Simulation summary

DFT (PBEsol) gives a Ga substitutional on Zn (GaZn) in Sc-Ag-Zn-In compound Sc4AgZn2In [R-3m] (sublattice concentration 1/8) an energy of substitution of -0.54 eV.

DFT (PBEsol) predicts that Zn substituting for Al in HfAlC2 [P4/mmm] (1 in 8) has an energy of substitution of 2.09 eV.

DFT-LDA gives Rb replacing K (9-fold site) in KInBr3 [P-3, No. 147] (site fraction 1/8) (remark: doubtful: it includes the strain energy of another functional's geometry) an energy of substitution of -0.08 eV.

r2SCAN meta-GGA gives a Ga substitutional on Sb (GaSb) in palladium copper antimonide (Pd5Cu2Sb) [Fmmm] (sublattice concentration 1/4) an energy of substitution of -0.25 eV.

r2SCAN meta-GGA gives Te substituting for Ta in 2H-TaSe2 [P63/mmc] (1 in 8) (remark: doubtful: it includes the strain energy of another functional's geometry) an energy of substitution of 4.07 eV.

PET-OMat-S (machine-learned potential) gives a Cr substitutional on Ti (CrTi) in L21 AlCo2Ti (sublattice concentration 1/8) an energy of substitution of 1.61 eV.

PET-MAD-S 1.6 (machine-learned potential) gives a Br substitutional on Cl (BrCl) in potassium lithium palladium chloride (KLiPdCl6) [P312] (sublattice concentration 1/36) an energy of substitution of 0.27 eV.

HSE06 hybrid DFT predicts that a Se substitutional on I (SeI) (site 2 of 2) in potassium scandium thallium iodide (K2ScTlI6) [R3] (sublattice concentration 1/24) has an energy of substitution of 1.69 eV.

BLYP gives Ir substituting for Co in Co2NiAgAl4 [C2/m] (1 in 8) (remark: doubtful: it includes the strain energy of another functional's geometry) an energy of substitution of -0.79 eV.

DFT (PBEsol) gives a Cr substitutional on Mn (CrMn) (site 1 of 5) in Mn-Fe-Co compound Mn14FeCo [P4/mmm] (sublattice concentration 1/28) (remark: doubtful) an energy of substitution of 0.43 eV.

r2SCAN meta-GGA predicts that a Br substitutional on Te (BrTe) in platinum bismuth telluride (Pt2Bi3Te) [P-3] (sublattice concentration 1/6) has an energy of substitution of 0.62 eV.

r2SCAN meta-GGA gives a Sb substitutional on Sn (SbSn) (site 1 of 3) in cadmium tin telluride (CdSn5Te6) [C2/m] (sublattice concentration 1/15) (remark: doubtful) an energy of substitution of 0.71 eV.

rVV10 predicts that a Br substitutional on S (BrS) in CdI2-type SiS2 (sublattice concentration 1/36) has an energy of substitution of 0.36 eV.

r2SCAN meta-GGA predicts that Re substituting for Ti in tetragonal SrTiO3 [I4/mcm] (1 in 8) (remark: doubtful) has an energy of substitution of 5.52 eV.

DFT (PBEsol) gives a Cr substitutional on Fe (CrFe) in Fe-Pd-Au compound FePd5Au2 [I4/mmm] (sublattice concentration 1/4) an energy of substitution of -0.03 eV.

DFT (PBEsol) predicts that a Si substitutional on Ga (SiGa) (next to 11 Co and 1 Ga) in Co-Ga compound Co13Ga3 [Amm2] (sublattice concentration 1/6) has an energy of substitution of -0.90 eV.

SevenNet-l3i5 (machine-learned potential) predicts that N substituting for Si in BaSi2 [P4332] (1 in 32) has an energy of substitution of -0.02 eV.

MS-PBEl gives a Cd substitutional on Ta (CdTa) in tantalum silicide (Ta2Si) [I4/mcm] (sublattice concentration 1/16) (remark: doubtful: it includes the strain energy of another functional's geometry) an energy of substitution of 2.35 eV.

DFT (PBEsol) gives Si substituting for Ge (8-fold site) in Sr5Ge3 [I4/mcm] (1 in 12) (remark: doubtful: it relaxed to a cell whose proportions differ from the given one's by over 8%) an energy of substitution of 0.53 eV.

PET-OMat-S (machine-learned potential) predicts that Zn substituting for Pd (site 1 of 3) in Pd4Ni2Ge2Si [Amm2] (1 in 16) has an energy of substitution of 0.97 eV.

r2SCAN+SOC predicts that a Pt substitutional on Nb (PtNb) in WC-type NbN (sublattice concentration 1/18) has an energy of substitution of 4.95 eV.

SevenNet-0 (machine-learned potential) predicts that a Lu substitutional on Y (LuY) (next to 6 Zn) in Y-Zn-Sn compound YZnSn [P63/mmc] (sublattice concentration 1/12) has an energy of substitution of 0.35 eV.

SevenNet-l3i5 (machine-learned potential) predicts that a Cr substitutional on Mo (CrMo) (site 1 of 2) in δ-MoN [P63mc] (sublattice concentration 1/16) has an energy of substitution of -0.01 eV.

r2SCAN meta-GGA gives a P substitutional on Te (PTe) (site 1 of 2) in GaY8Te4S3 [R-3m] (sublattice concentration 1/8) an energy of substitution of -0.36 eV.